Computed values

According to HSE06, TiTaWMo (Pmmm) has an average volume per atom of 16.2 Å3/atom.
At the r2SCAN level, HfSiC2 (P63mc) (at 7.5 gigapascals) shows a change in cell volume of -3.880 %.
According to PET-OMat-S (machine-learned potential), Fe2Ga3 (P-3m1) (remark: without LO-TO splitting) has a highest Γ-point phonon frequency of 287 cm⁻¹.
At the r2SCAN level, NiPtPd8Bi2 (C2/m) (at 6 GPa) shows a minimum optical phonon frequency ω_min at the Γ point (imaginary modes negative) of 73.63 cm⁻¹.
At the HSE06 level, Be3ZnCd2S4Se2 (P1) shows a computed energy gap of 3.41 eV.
According to HSE12s, dititanium nitride (P-3m1) (remark: doubtful: the cell is unstable against strain in DFT) has an isotropic shear modulus μ (Hill approximation) of 98.06 GPa, an aggregate Young's modulus Y (VRH) of 254.6 GPa, a C11 of 448.1 GPa, a C12 of 67.69 GPa, a C13 of 102.5 GPa and a C33 of 452.9 GPa.
According to PET-MAD-S 1.6 (machine-learned potential), magnesium boron nitride (P4/mmm) ((001)-plane biaxial strain: -2%) has a directionally averaged lattice thermal conductivity κL at 300 K of 21.73 W/mK, a 300 K lattice thermal conductivity (LTC) transverse to the c axis of 25.60 W/mK, a c-axis κ_lat at 300 K of 14.00 W/mK and a κl,avg (300 K, no isotope scattering) of 22.68 W/mK.
According to HSE06+BSE, CsC (Immm) has a binding energy of the lowest zero-momentum exciton of 1.378 eV, an energy of the lowest optically active exciton of 3.326 eV and a refractive index at 589 nm including excitonic effects of 1.860.
According to MACE-MPA-0 (machine-learned potential), TaAlCu4 (F-43m) (remark: without LO-TO splitting) has a highest Γ-point phonon frequency of 343 cm⁻¹.
According to PET-MAD-S 1.6+D3(BJ) (machine-learned potential), Ga7P2Sb5 (R3m) has an average volume per atom of 25.9 Å3/atom.
At the r2SCAN level, CsRb3Ni2O4 (Amm2) shows an average volume per atom of 23.6 Å3/atom.
At the LDA level, La6As2SbBi3 (C2/m) shows a computed energy gap of 0.00 eV.
At the PBEsol level, Ba2ZnNAs (P21/m) shows a formation enthalpy of -0.80 eV/atom.
According to HSE06, YVN2 (P63/mmc) (remark: without LO-TO splitting) has a highest Γ-point phonon frequency of 737 cm⁻¹.
According to WC, Lu2TaNbO8 (P2) (remark: doubtful: it includes the strain energy of another functional's geometry) has an energy of mixing ΔE_mix (reference states: LuTaO4 and LuNbO4, both in space group P2/c) of 0.181 meV per atom.
At the HSE06 level, GaAl2B2N5 (R3m) ((0001)-plane biaxial strain: -1.5%) shows a computed lowest direct band-gap energy E_dir of 4.983 eV.